The (1 1 0) surface plane of cubic intermetallic LiPd2Sn [Fm-3m, cubic] (4.4 Å film) was studied in DFT (PBEsol), where its surface energy equals 1.02 J/m2.

Within PET-OMAD-S (machine-learned potential), the (11-20) surface plane of rhombohedral yttrium indium nitride YInN2 [R-3m, rhombohedral] (5.2 Å film) is found to have a surface energy of 2.05 J/m2.